With G0W0@r²SCAN (with r²SCAN's spin-orbit coupling added), we obtain for chalcopyrite magnesium silicon arsenide (I-42d, no. 122) a calculated lowest direct G₀W₀ quasiparticle gap including SOC of 2.08 eV and a calculated G0W0+SOC direct–fundamental gap difference of 0.00 eV.

Calculations on B1 Li1 O4 Si1 (I-4, no. 82) with G0W0@r²SCAN yield a calculated lowest direct G₀W₀ quasiparticle gap including SOC of 10.80 eV and a calculated G0W0+SOC direct–fundamental gap difference of 0.53 eV.

With G0W0@r²SCAN, we obtain for aluminum tetraoxycarbide (Al4CO4) (Cmc21, no. 36) a calculated lowest direct G₀W₀ quasiparticle gap including SOC of 6.39 eV and a calculated G0W0+SOC direct–fundamental gap difference of 0.14 eV.

With G0W0@r²SCAN (with r²SCAN's spin-orbit coupling added), we obtain for In1 Sc1 Te3 (R3m, no. 160) a calculated lowest direct G₀W₀ quasiparticle gap including SOC of 1.28 eV and a calculated G0W0+SOC direct–fundamental gap difference of 0.00 eV.

Calculations on Mg2 Se1 Te1 (R3m, no. 160) with G0W0@r²SCAN (with r²SCAN's spin-orbit coupling added) yield a calculated lowest direct G₀W₀ quasiparticle gap including SOC of 3.28 eV and a calculated G0W0+SOC direct–fundamental gap difference of 0.00 eV.

Calculations on Ge1 In1 Te3 (P-31m, no. 162) with G0W0@r²SCAN (with r²SCAN's spin-orbit coupling added) yield a calculated lowest direct G₀W₀ quasiparticle gap including SOC of 1.13 eV and a calculated G0W0+SOC direct–fundamental gap difference of 0.21 eV.

With G0W0@r²SCAN (with r²SCAN's spin-orbit coupling added), we obtain for Se4 Te1 Zn5 (P3m1, no. 156) a calculated lowest direct G₀W₀ quasiparticle gap including SOC of 1.50 eV and a calculated G0W0+SOC direct–fundamental gap difference of 0.00 eV.

Calculations on Mg2 Te3 Zn1 (Cc, no. 9) with G0W0@r²SCAN (with r²SCAN's spin-orbit coupling added) yield a calculated lowest direct G₀W₀ quasiparticle gap including SOC of 3.26 eV and a calculated G0W0+SOC direct–fundamental gap difference of 0.00 eV.

Calculations on As1 Mg2 P3 Si2 (C2, no. 5) with G0W0@r²SCAN (with r²SCAN's spin-orbit coupling added) yield a calculated lowest direct G₀W₀ quasiparticle gap including SOC of 2.27 eV and a calculated G0W0+SOC direct–fundamental gap difference of 0.00 eV.

With G0W0@r²SCAN (with r²SCAN's spin-orbit coupling added), we obtain for Ge1 Se4 Zn2 (I-42m, no. 121) a calculated lowest direct G₀W₀ quasiparticle gap including SOC of 2.75 eV and a calculated G0W0+SOC direct–fundamental gap difference of 0.00 eV.

With G0W0@r²SCAN (with r²SCAN's spin-orbit coupling added), we obtain for pyrite-type CdSe2 a calculated lowest direct G₀W₀ quasiparticle gap including SOC of 1.85 eV and a calculated G0W0+SOC direct–fundamental gap difference of 0.24 eV.

With G0W0@r²SCAN (with r²SCAN's spin-orbit coupling added), we obtain for monoclinic aluminium niobate a calculated lowest direct G₀W₀ quasiparticle gap including SOC of 6.28 eV and a calculated G0W0+SOC direct–fundamental gap difference of 0.22 eV.

Calculations on Ga1 La1 Se2 (Pm, no. 6) with G0W0@r²SCAN (with r²SCAN's spin-orbit coupling added) yield a calculated lowest direct G₀W₀ quasiparticle gap including SOC of 1.83 eV and a calculated G0W0+SOC direct–fundamental gap difference of 0.76 eV.

With G0W0@r²SCAN (with r²SCAN's spin-orbit coupling added), we obtain for Ag2CdGeSe3S (Cm) a calculated lowest direct G₀W₀ quasiparticle gap including SOC of 1.04 eV and a calculated G0W0+SOC direct–fundamental gap difference of 0.00 eV.

With G0W0@r²SCAN (with r²SCAN's spin-orbit coupling added), we obtain for Be1 Hg3 Se4 (I-42m, no. 121) a calculated lowest direct G₀W₀ quasiparticle gap including SOC of 0.65 eV and a calculated G0W0+SOC direct–fundamental gap difference of 0.00 eV.

Calculations on Ba4Nb2O9 (P-3c1) with G0W0@r²SCAN (with r²SCAN's spin-orbit coupling added) yield a calculated lowest direct G₀W₀ quasiparticle gap including SOC of 5.41 eV and a calculated G0W0+SOC direct–fundamental gap difference of 0.00 eV.

With G0W0@r²SCAN (with r²SCAN's spin-orbit coupling added), we obtain for Ga4 P1 Sb3 (I-42m, no. 121) a calculated lowest direct G₀W₀ quasiparticle gap including SOC of 0.96 eV and a calculated G0W0+SOC direct–fundamental gap difference of 0.00 eV.

With G0W0@r²SCAN, we obtain for K2 S5 Si2 (C2/c, no. 15) a calculated lowest direct G₀W₀ quasiparticle gap including SOC of 5.43 eV and a calculated G0W0+SOC direct–fundamental gap difference of 0.00 eV.

With G0W0@r²SCAN (with r²SCAN's spin-orbit coupling added), we obtain for Ag2Al2TeS3 (C2) a calculated lowest direct G₀W₀ quasiparticle gap including SOC of 2.93 eV and a calculated G0W0+SOC direct–fundamental gap difference of 0.05 eV.

Calculations on Ca2BiF (P4/nmm) with G0W0@r²SCAN (with r²SCAN's spin-orbit coupling added) yield a calculated lowest direct G₀W₀ quasiparticle gap including SOC of 1.15 eV and a calculated G0W0+SOC direct–fundamental gap difference of 0.24 eV.

Calculations on Ge4 S1 Se3 (Pmn21, no. 31) with G0W0@r²SCAN (with r²SCAN's spin-orbit coupling added) yield a calculated lowest direct G₀W₀ quasiparticle gap including SOC of 1.11 eV and a calculated G0W0+SOC direct–fundamental gap difference of 0.02 eV.

Calculations on Ba2GeP2 (P21/c) with G0W0@r²SCAN (with r²SCAN's spin-orbit coupling added) yield a calculated lowest direct G₀W₀ quasiparticle gap including SOC of 1.31 eV and a calculated G0W0+SOC direct–fundamental gap difference of 0.24 eV.

With G0W0@r²SCAN (with r²SCAN's spin-orbit coupling added), we obtain for Ga4 Se3 Te1 (P63mc, no. 186) a calculated lowest direct G₀W₀ quasiparticle gap including SOC of 1.52 eV and a calculated G0W0+SOC direct–fundamental gap difference of 0.00 eV.

With G0W0@r²SCAN (with r²SCAN's spin-orbit coupling added), we obtain for Ca2 Hg1 Se3 (Cc, no. 9) a calculated lowest direct G₀W₀ quasiparticle gap including SOC of 2.94 eV and a calculated G0W0+SOC direct–fundamental gap difference of 0.04 eV.

With G0W0@r²SCAN (with r²SCAN's spin-orbit coupling added), we obtain for Lu2 O5 Zr1 (C2/c, no. 15) a calculated lowest direct G₀W₀ quasiparticle gap including SOC of 6.53 eV and a calculated G0W0+SOC direct–fundamental gap difference of 0.09 eV.

Calculations on Ca4Nb2O9 (P21/c) with G0W0@r²SCAN (with r²SCAN's spin-orbit coupling added) yield a calculated lowest direct G₀W₀ quasiparticle gap including SOC of 5.59 eV and a calculated G0W0+SOC direct–fundamental gap difference of 0.02 eV.

With G0W0@r²SCAN (with r²SCAN's spin-orbit coupling added), we obtain for La2 O5 Ti1 (Pnma, no. 62) a calculated lowest direct G₀W₀ quasiparticle gap including SOC of 5.87 eV and a calculated G0W0+SOC direct–fundamental gap difference of 0.17 eV.

Calculations on Mg1 O4 Te1 (Pbcn, no. 60) with G0W0@r²SCAN (with r²SCAN's spin-orbit coupling added) yield a calculated lowest direct G₀W₀ quasiparticle gap including SOC of 5.00 eV and a calculated G0W0+SOC direct–fundamental gap difference of 0.04 eV.

Calculations on C40 molybdenum disilicide with G0W0@r²SCAN (with r²SCAN's spin-orbit coupling added) yield a calculated lowest direct G₀W₀ quasiparticle gap including SOC of 0.75 eV and a calculated G0W0+SOC direct–fundamental gap difference of 0.54 eV.

With G0W0@r²SCAN (with r²SCAN's spin-orbit coupling added), we obtain for Zn2Si2As3P (C2) a calculated lowest direct G₀W₀ quasiparticle gap including SOC of 1.89 eV and a calculated G0W0+SOC direct–fundamental gap difference of 0.00 eV.

With G0W0@r²SCAN (with r²SCAN's spin-orbit coupling added), we obtain for tetragonal thallium monoselenide (I4/mcm, no. 140) a calculated lowest direct G₀W₀ quasiparticle gap including SOC of 1.21 eV and a calculated G0W0+SOC direct–fundamental gap difference of 0.52 eV.

With G0W0@r²SCAN (with r²SCAN's spin-orbit coupling added), we obtain for Al4 P1 Sb3 (I-42m, no. 121) a calculated lowest direct G₀W₀ quasiparticle gap including SOC of 1.75 eV and a calculated G0W0+SOC direct–fundamental gap difference of 0.02 eV.